DFT results

We ran PET-OMat-S (machine-learned potential) on neutral Vac(Co) (next to 6 Co, 1 Mo and 5 W) in orthorhombic W2MoCo3 intermetallic in Pmm2, #25 (36-atom cell, from the pure elements) and found that its defect formation enthalpy ΔHf is 1.78 eV.
We ran r²SCAN+D3(BJ)-ATM on neutral Vac(Ti) (14-fold site) in rhombohedral Ti7Al6 intermetallic in R-3m, #166 (52-atom cell, Ti-rich) and found that its defect formation enthalpy ΔHf is 2.36 eV.
We ran SG4 on neutral Vac(Pt) in trigonal Ba6Pt2Au intermetallic in P-31m, #162 (27-atom cell, from the pure elements) (remark: doubtful: it includes the strain energy of another functional's geometry) and found that its defect formation enthalpy ΔHf is 1.45 eV.
When neutral Vac(Ir) in tetragonal TiIrCoAl intermetallic in P4mm, #99 (32-atom cell, from the pure elements) is calculated with MACE-MPA-0 (machine-learned potential), the defect formation enthalpy ΔHf is 1.94 eV.
We ran PET-OMat-S (machine-learned potential) on a neutral S vacancy (site 1 of 2) in CaLa5S8 in I-4 (28-atom cell, from the pure elements) and found that its defect formation enthalpy ΔHf is 3.89 eV.
We ran optB88-vdW on a neutral C interstitial in CaMgCu in P4/nmm (48-atom cell, from the pure elements) (remark: doubtful: it includes the strain energy of another functional's geometry) and found that its defect formation enthalpy ΔHf is 1.22 eV.
When neutral He(i) in cubic LiTl2FeF6 (lithium thallium iron fluoride) in Fm-3m, #225 (30-atom cell, from the pure elements) is calculated with r²SCAN+rVV10 (remark: doubtful: it includes the strain energy of another functional's geometry), the defect formation enthalpy ΔHf is 0.92 eV.
When a neutral S vacancy (site 3 of 7) in MgCd2Zn4S7 in Cm (28-atom cell, from the pure elements) is calculated with MACE-MPA-0 (machine-learned potential), the defect formation enthalpy ΔHf is 2.89 eV.
When neutral O(i) in monoclinic In8Te3Se4S in Pm, #6 (32-atom cell, from the pure elements) is calculated with GGA-PBEsol (remark: doubtful: it includes the strain energy of another functional's geometry), the defect formation enthalpy ΔHf is -1.57 eV.
When neutral Vac(N) in trigonal Zr6CN2 in P-31m, #162 (27-atom cell, from the pure elements) is calculated with TM (remark: doubtful: it includes the strain energy of another functional's geometry), the defect formation enthalpy ΔHf is 4.24 eV.
We ran GGA-PBEsol on neutral La(Sc) (next to 12 Al and 4 Sc) in monoclinic LaSc3Al8 intermetallic in Cm, #8 (36-atom cell, from the pure elements) and found that its defect formation enthalpy ΔHf is 0.35 eV.
When neutral Vac(Au) in tetragonal Pt5Au4 intermetallic in I4/mmm, #139 (27-atom cell, Pt-rich) is calculated with MACE-MPA-0 (machine-learned potential), the defect formation enthalpy ΔHf is 1.04 eV.
We ran r2SCAN meta-GGA on neutral Nb(Pt) (next to 2 Nb and 10 Pt) in monoclinic NbPt7 intermetallic in C2/m, #12 (32-atom cell, Pt-rich) and found that its defect formation enthalpy ΔHf is 1.93 eV.
We ran r2SCAN meta-GGA on neutral Vac(P) in monoclinic In2Al2N3P in Pm, #6 (32-atom cell, from the pure elements) and found that its defect formation enthalpy ΔHf is -0.81 eV.
We ran HSE06 hybrid DFT on neutral Vac(Se) (site 7 of 8) in trigonal Sn4PtS2Se8 in P3m1, #156 (45-atom cell, from the pure elements) (remark: doubtful: it includes the strain energy of another functional's geometry) and found that its defect formation enthalpy ΔHf is 1.21 eV.
We ran HSE06 hybrid DFT on a neutral Pt vacancy in LaPtInGa2 in P4/nmm (30-atom cell, from the pure elements) (remark: doubtful: it includes the strain energy of another functional's geometry) and found that its defect formation enthalpy ΔHf is 2.04 eV.
When neutral Vac(O) (site 2 of 3) in orthorhombic SrCaGa4O8 (strontium calcium gallium oxide) in Imm2, #44 (28-atom cell, from the pure elements) is calculated with DFT-LDA (remark: doubtful: it includes the strain energy of another functional's geometry), the defect formation enthalpy ΔHf is 4.32 eV.
We ran r²SCAN+rVV10 on neutral Vac(Ni) (3-fold site) in monoclinic HfTi2Ni2Si3 (hafnium titanium nickel silicide) in Pm, #6 (32-atom cell, from the pure elements) and found that its defect formation enthalpy ΔHf is 1.08 eV.
When neutral Vac(Ca) in monoclinic Sr2CaP4 (strontium calcium phosphide) in Cc, #9 (28-atom cell, from the pure elements) is calculated with GGA-PBEsol, the defect formation enthalpy ΔHf is 4.23 eV.
When neutral N(i) in trigonal Nb3WAl2C2 (niobium tungsten aluminum carbide) in P3m1, #156 (32-atom cell, from the pure elements) is calculated with HSE06 hybrid DFT (remark: doubtful: it includes the strain energy of another functional's geometry), the defect formation enthalpy ΔHf is -1.09 eV.
We ran r²SCAN+SOC on neutral Vac(N) (site 1 of 2) in monoclinic ScHf5N6 (scandium hafnium nitride) in C2/m, #12 (36-atom cell, from the pure elements) (remark: doubtful: it includes the strain energy of another functional's geometry) and found that its defect formation enthalpy ΔHf is 3.66 eV.
We ran r²SCAN-L on neutral C(i) in tetragonal tantalum phosphide in I4_1md, #109 (36-atom cell, Ta-rich) (remark: doubtful: it includes the strain energy of another functional's geometry) and found that its defect formation enthalpy ΔHf is 3.37 eV.
We ran SevenNet-l3i5 (machine-learned potential) on neutral Ni(P) (9-fold site) in hexagonal ScNi6P4 (scandium nickel phosphide) in P-6m2, #187 (33-atom cell, from the pure elements) and found that its defect formation enthalpy ΔHf is 1.68 eV.
We ran GGA-PBEsol on neutral Vac(C) (next to 3 Ta and 3 Ti) in triclinic Ta3WTi2C6 (tantalum tungsten titanium carbide) in P-1, #2 (24-atom cell, from the pure elements) and found that its defect formation enthalpy ΔHf is 0.78 eV.
We ran GGA-PBEsol on neutral F(i) in c-zirconium(IV) nitride in I-43d, #220 (28-atom cell, Zr-rich) and found that its defect formation enthalpy ΔHf is 1.26 eV.
We ran SCAN+rVV10 on a neutral La interstitial in MgLa2Ge2 in P4/mbm (30-atom cell, from the pure elements) (remark: doubtful: it includes the strain energy of another functional's geometry) and found that its defect formation enthalpy ΔHf is 2.50 eV.
We ran r2SCAN meta-GGA on a neutral H interstitial in Ca3Ag2Zn in Cmmm (24-atom cell, from the pure elements) and found that its defect formation enthalpy ΔHf is -0.39 eV.
When a neutral O interstitial in Hg2Zn3Se2Te3 in Cm (30-atom cell, from the pure elements) is calculated with r²SCAN+D3(BJ) (remark: doubtful: it includes the strain energy of another functional's geometry), the defect formation enthalpy ΔHf is -0.41 eV.
When neutral Ti(i) in tetragonal ScHf2Zr4Ti intermetallic in P4/mmm, #123 (32-atom cell, from the pure elements) is calculated with PET-MAD-S 1.6 (machine-learned potential), the defect formation enthalpy ΔHf is 1.84 eV.
When neutral Al(i) in tetragonal In2AlTe4 (indium aluminum telluride) in I-42m, #121 (28-atom cell, from the pure elements) is calculated with optB88-vdW, the defect formation enthalpy ΔHf is 1.10 eV.
We ran HSE06 hybrid DFT on a neutral Cl interstitial in Cu3AsS4 in P-43m (32-atom cell, from the pure elements) (remark: doubtful: it includes the strain energy of another functional's geometry) and found that its defect formation enthalpy ΔHf is 1.56 eV.
We ran GGA-PBEsol on neutral Vac(Ga) in tetragonal AuGa2Se4 (gold gallium selenide) in P-42m, #111 (28-atom cell, from the pure elements) and found that its defect formation enthalpy ΔHf is 2.15 eV.